Computed values

Crystal, System, Theory, Remark, Result
reduced-density amorphous InGaZnO₄ (ρ = 5.53 g cm⁻³), "O atom (bonded to 1 Ga and 3 Zn; 2.91 Å from the defect) at interstitial H (charge +1; as a hydroxyl; nearest metals Ga at 2.4 Å, Ga at 2.6 Å, Zn at 2.6 Å, Zn at 2.9 Å and Ga at 3.0 Å)", HSE06 on r2SCAN geometries, such values missed their lab check; a learned potential made the glass, NQCC C_Q for ¹⁷O -3.85 MHz
"aminated (001) face of monoclinic-phase HfO₂ carrying 3.8 bridge-bonded NH₂ and 3.8 bridge-bonded OH per square nanometer, after adsorbing 5.7 molecules of HF per square nanometer", 1.05 nm² supercell, r2SCAN+rVV10, "a rebuilt layer, which a real surface needn't reach; the starting surface has a lower form", "avg. Bader partial charge, added F on 2 Hf -0.79 e; mean F-Hf bond distance for added F coordinated to 2 Hf 2.131 Å"
Si dangling bond (backed by two Si and one O) near the interface of SiO2 on Si(001) under 1.5% biaxial tension, "0.7 Å into the Si from interface 2, total charge 0, reaction: Si• + H2 → Si-H + H", DFT-r2SCAN, "one path at one site in one model; the released atom ends up bonded, not free; only H's modes are counted; the same calculation in HSE06 missed its lab check", "change in forward barrier height due to zero-point energy, for hydrogen -0.130 eV; zero-point energy contribution to the forward reaction barrier for deuterium -0.092 eV; ZPVE correction to the reverse reaction barrier with H -0.154 eV; zero-point energy correction to the reverse barrier for deuterium -0.109 eV; change in reaction energy due to zero-point energy, for hydrogen 0.025 eV; reaction-energy shift from zero-point motion for ²H 0.017 eV"
amorphous SiO2 with 4.1 OH per nm², "reaction [C4H9O3P]H* + Ru(EtCp)(dmpd) → [C4H9O3P]Ru(EtCp)* + Hdmpd (Ru(EtCp)(dmpd) = (2,4-dimethylpentadienyl)(ethylcyclopentadienyl)ruthenium) at a full inhibitor layer of butylphosphonic acid (bound by BuPO3H2 + OH* → PC4H10O3* + H2O; 3.4 per nm²), less one molecule per cell,, 1.45 nm² cell, gas at 10 Pa", transition-state theory on r2SCAN+rVV10, "not checked against measurements; from a constrained structure, not a true saddle; one patch of a glass that a learned potential made; the slab has a lower form; with estimated vibrations", "Arrhenius activation energy of the reaction from the adsorbed state at 250 °C 0.85 eV; log10(A / s⁻¹) for the reaction from the adsorbed state at 250 °C 13.4; log10 k_fwd (k_fwd in s⁻¹, adsorbed reactant) at 250 °C 5.2; lg(k_rev/s⁻¹), T = 250 °C 2.6; lg of the reactive collision probability at the surface at 250 °C -6.5"
the reaction BC* → B* + C* on Ni-terminated δ-Ni2Si(100) (axes b < a < c), -, harmonic transition-state theory on rev-vdW-DF2, this method missed its lab check on barriers, "log10(k1/s⁻¹), forward step, T = 200 °C -0.5; log10(k1/s⁻¹), forward step, T = 300 °C 1.9; log10(k1/s⁻¹), forward step, T = 400 °C 3.6; common logarithm of the rate constant of the back reaction in s⁻¹ per site, at 300 °C and unit coverages 7.3"
amorphous Si4O5N2, "one CH4 molecule, at one cell's bottleneck, in a ring of 6 Si, 1 N and 5 O atoms, centred 2.07 Å from the nearest atom of the undisturbed glass, closest contact H to O 1.82 Å", r2SCAN+rVV10, a learned potential made the glass, "site-to-site jump distance across the barrier 4.8 Å; largest net atomic displacement in the glass network on barrier crossing 0.4 Å; migration energy Em for that individual jump from its shallower side, computed with coarser settings 2.41 eV; single-hop migration barrier from the deeper site (coarser settings) 3.27 eV"
SiH2Cl adsorbed on Si-terminated tetragonal MoSi2(112), -, rev-vdW-DF2, "some starts fell apart, so it may be short-lived", total net Bader charge summed over the adsorbate atoms -0.08 e; adsorption-induced work function change at a coverage of one adsorbate per 1.24 nm² 0.17 eV; top harmonic vibrational frequency of the adsorbed species 2147 cm^-1
the aqueous cleavage of the Si-N bond of Si(NHSiH3)2F-NHSiH3 (a cluster model of silicon nitride) by HF with acetic acid, "3 further explicit waters, etchant at 1 mol/L, its parts already together, an alternative to the lowest path found, associative path", PBE0-D3(BJ)/SMD//B3LYP-D4, this method missed its lab check; ωB97M-V's Si-N barriers are far below those from measured etch rates, largest free energy barrier at 25 °C measured from the reactants or any preceding minimum 48.9 kJ mol⁻¹